DFT results

| Crystal | Symmetry | System | Functional | Result |
|---|---|---|---|---|
| WNb3C4 | Pm-3m, no. 221 | - | DFT-r2SCAN | E_f -0.41 eV atom⁻¹ |
| P-doped ZnTe (10^16.5 cm⁻³) grown at 1000 °C with an anion share of 0 | - | - | Our DFT code (r2SCAN) | base-10 logarithm of the hole concentration per cm³ 17.77; common logarithm of the compensating charge per cubic centimetre 13.66; log₁₀ of the solubility C_sol in cm⁻³ 20.34; supersaturation expressed as a chemical potential difference -1.61 eV |
| NbCuS2 | P63mc, no. 186 | face: (0 0 1) | a learned potential, on slabs that it relaxed and DFT didn't | area-weighted surface energy of the Wulff shape (MLIP-relaxed slabs, no DFT relaxation) 1.45 J m-2; fractional contribution of the dominant facet family to the Wulff surface area, using MLFF-relaxed rather than DFT-relaxed slabs 39 %; flatness of the Wulff construction from slabs optimized with a machine-learned interatomic potential and not with DFT 1.05; equilibrium crystal shape (ECS) elongation from MLFF-relaxed slabs without DFT relaxation 1; sphericity of the equilibrium crystal shape from slabs relaxed with a machine-learning potential rather than DFT 0.95; relative area of the {001} form in the equilibrium morphology (slabs optimised with a machine-learning force field, not by DFT) 17 % |
| MgPbI4 | P2/m, no. 10 | - | r2SCAN+rVV10 | magnetic moment per atom 0.00 μB/atom |
| CAN-structured SiO2 molecular sieve under 1 bar at 345 K | - | 20% Xe/Kr feed, P_des = 0.02 bar | VASP (PBE-D3) | working capacity Δq 0.505 mmol/g |
| Ir/Rh(111) at −1% strain | - | - | VASP (RPBE) | centre of gravity of the d band -2.07 eV; lowest ΔE for place exchange with the second layer -0.01 eV; upward shift of OH from the scaling line 0.10 eV; oxygen reduction overvoltage 0.901 V; overpotential for the hydrogen evolution reaction 0.17 V |
| MgAgCl3 | R-3, no. 148 | - | DFT-r2SCAN | average volume per atom 22.3 Å³ per atom |
| Cs2Zr11NbTe8 | Pmma | - | DFT-r2SCAN | average volume per atom 30.6 Å³ per atom |